Simulation summary

- CuPS (Pnma, No. 62), (010) facet, 8.8 Å film: LDA density of states within about 0.2 eV of the Fermi energy 0.333 states/eV per atom
- NiAl4 (I4/mmm, No. 139): HSE06 density of states within about 0.2 eV of the Fermi energy 0.283 states/eV per atom